{"formula": "an N dangling bond (backed by two Si) with added H near the interface of Si3N4 on Si(001)", "case": "0.6 Å into the Si from interface 1", "xc": "r2SCAN meta-GGA", "remark": "one site in one model; a lower structure may be missing; the same calculation in HSE06 missed its lab check", "binding energy (positive if bound) relative to interstitial H 4.3 Å into the amorphous Si3N4 (Fermi level at the VBM of Si) [eV]": 1.27, "binding energy (positive if bound) relative to interstitial H 4.3 Å into the amorphous Si3N4 (Fermi level at mid-gap of Si) [eV]": 1.43, "binding energy (positive if bound) relative to interstitial H 4.3 Å into the amorphous Si3N4 (Fermi level at the CBM of Si) [eV]": 1.43}